According to HSE, a neutral O vacancy (site 2 of 2) in ScInO3 (R3) (40-atom cell) has an average displacement of first-nearest-neighbor atoms away from the defect site of -0.031 Å and a largest host-atom relaxation distance of 0.685 Å.
According to r²SCAN, Sc6C2Bi3 (No. 139) has a mean density of states in a window of roughly ±0.4 eV centred on E_F of 0.358 states/eV per atom.
According to r²SCAN, In2CrTeO8 (Cmmm) has a unit-cell edge length a of 6.569 Å, a lattice parameter b of 6.861 Å and a unit-cell edge length c of 6.245 Å.
At the GGA-PBEsol level, Y4SeS3Te2 (C2) shows an average high-frequency dielectric constant of 7.462 and a n_∞ (orientational average) of 2.732.
According to r²SCAN, Zr3GeO (No. 63) has a unit-cell edge length a of 3.543 Å, a lattice parameter b of 11.07 Å, a unit-cell edge length c of 8.563 Å, a D_calc of 7.168 g/cc, a mean nearest-neighbour (NN) spacing of 2.389 Å and a shortest interatomic contact of 2.233 Å.
According to HSE, a (010)-oriented surface of Ca4PBr5 (No. 12) (film thickness 6.2 Å) has a computed E_g of 1.87 eV.
According to PET-MAD-S 1.6 (machine-learned potential), BaAg2 (P6/mmm) has a lowest optical-branch frequency at the BZ center (negative for an imaginary mode) of 75.50 cm-1.
According to r²SCAN+D3(BJ)-ATM, Se_I (site 3 of 3) in LuSbI6 (No. 5) (1/24 substitution) has a total magnetization of the cell of 1 μ_B and a largest single-site spin moment (m_max) of 0.515 μ_B.
At the LDA level, Pd2InAl (No. 123) shows a mean density of states in a window of roughly ±0.2 eV centred on E_F of 0.342 states/eV per atom.
According to MACE-MPA-0 (machine-learned potential), neutral As_Cl in Ca3AsClBr2 (No. 123) (28-atom supercell, elemental reference states) has a ΔE_f of 3.87 eV.
At the HISS level, a (100)-oriented surface of In3AsSSe2 (No. 31) (film thickness 8.2 Å) shows a computed minimum direct energy gap of 2.295 eV.
At the HSE level, Ge substituting for In in HfCoPtIn (R3m) (1 in 8) (remark: doubtful: it includes the strain energy of another functional's geometry) shows a substitutional energy of 0.43 eV.
At the GGA-PBEsol level, the (11-20) surface of SrIrGaO6 (P312) (5.1 Å film) shows an electron affinity of 5.26 eV.
At the HSE level, a (0001)-oriented slab of V2Ru (film thickness ~13 Å, {111}-oriented with respect to the parent cubic axes, Ta in place of the outermost V) shows a work function φ of 3.49 eV.
At the OFR2 level, RuPb2 (No. 140) shows a computed E_g of 0.00 eV.
According to r²SCAN, neutral Si_Ge in CaIr2SiGe (No. 107) (cell size N_atoms = 25) has a mean density of states in a window of roughly ±0.4 eV centred on E_F of 0.278 states/eV per atom.